IrAl (CsCl prototype), Σ3 (111)[1-10] symmetric tilt grain boundary, Mg on Al site, on the most open Al site of the GB, 1 solute/0.62 nm²
functional: r²SCAN
remark: not checked against measurements
segregation energy from substitutional solution in the IrAl bulk (negative when the solute is bound): -0.08 eV